{"formula": "O-covered W(110) (0.50 ML, threefold sites, 2×1)", "case": "surface W atom (bonded to O and 10 W, and to Cl and Mo of the adsorbate; 1.0 Å below the adsorbate-free surface's top heavy atom) beside reacted MoO2Cl2 (split into ClMoO2 (on W) and Cl (on W)), surface coverage 0.88 nm⁻²", "xc": "PBEsol ΔSCF on r2SCAN+rVV10 geometries", "remark": "its lab check passed, but had no case like this; other products may be lower", "W 4f7/2 binding energy (referenced to the Fermi level, calibrated to one measured line) [eV]": 31.61, "W 4f7/2 BE shift from the substrate signal [eV]": 0.22}